formula  space group  system  theory  formation energy [eV per atom]  measured
orthorhombic BrF2Fe  C222_1  -  r²SCAN+U  -1.88  -
rhombohedral CrMn2O6Ru  R3  -  r²SCAN+U  -1.88  -
CsHoTe2  R-3m  -  PBE  -1.38  -
orthorhombic BaBe4CaN4  Cccm  -  r²SCAN+rVV10  -1.23  -
monoclinic CsO6RbSbTa  C2/m  -  r2SCAN  -2.30  -
KVHCl2  Cmcm  -  r²SCAN+rVV10  -1.47  -
NaCl-type FeN  -  -  r2SCAN  0.08  -
rhombohedral Cu3Rb3Sb2  R-3m  spin polarization neglected  r²SCAN+rVV10  -0.25  -
rhombohedral Lu2O5RbSc  R3m  -  r²SCAN+rVV10  -3.44  -
rhombohedral CrGa2MoO6  R3  -  r2SCAN  -2.04  -
rhombohedral O9P3RbZn  R3  -  r2SCAN  -2.23  -
orthorhombic Br2Pb  Pbcn  -  HSEsol  -0.96  Br2Pb (Pnma): formation enthalpy = -277.4 kJ/mol (298 K)
monoclinic Bi2O5Si2  C2  -  r²SCAN+rVV10  -2.12  -
NaSb3O8  P2  -  LDA  -1.71  -
monoclinic Ba2O6SbTl  C2/m  -  r2SCAN  -2.11  -
hexagonal Cl3KTi  P6_3/mmc  -  r2SCAN  -1.99  -
Ca2AuAs  Fm-3m  -  r2SCAN  -1.09  -
RbRuO3  R-3  -  r²SCAN+rVV10  -1.39  -
RbCuCrF6  C2  -  r²SCAN+U  -2.69  -
monoclinic CsNiO2  C2/m  -  r²SCAN+U  -1.23  -
NdMnSiH  P4/nmm  -  r2SCAN  -0.69  -
Bi2O3  P63mc  -  r2SCAN  -1.23  Bi2O3 (P21/c): formation enthalpy = -573.9 kJ/mol
trigonal AgBiI6Rb2  P-3m1  -  r²SCAN+rVV10  -0.93  -
tetragonal HMgO2V  P4/mmm  -  r2SCAN  -1.70  -
monoclinic FeNiO2  C2/m  -  r²SCAN+U+rVV10  -1.33  -
orthorhombic BBeTi  Pnma  -  PBE  -0.52  -
orthorhombic K2MnTe2  Ibam  -  r²SCAN+rVV10  -1.07  -
tetragonal CuInSe4Sn  I-4  -  HSEsol  -0.50  -
Ca2FeAlAsO3  P4/nmm  -  r2SCAN  -2.46  -
CsPdF3  Pm-3m  -  r2SCAN  -2.14  -
AgAu2I3  Cmc21  -  r²SCAN+rVV10  -0.06  -
irarsite (AsIrS)  P2_13  -  PBE  -0.57  -